Simulation summary

zinc-blende GaAs (F-43m), Ga on As's site next to Si on As's site, charge +1, spin 1, about Cs symmetry, nucleus: As with 4 Ga at 2.43 to 2.47 Å, 4.03 Å from the atom with the most spin, mean of 2 alike; r2SCAN on HSE06 geometries (remark: the ground state is unsure; the isotropic part lacks core polarization; in a test radical the isotropic part was over 25% off the all-electron value); isotropic ⁷⁵As hyperfine coupling a 17.4 MHz; axial ⁷⁵As hyperfine coupling b (A∥ = a + 2b) 9.02 MHz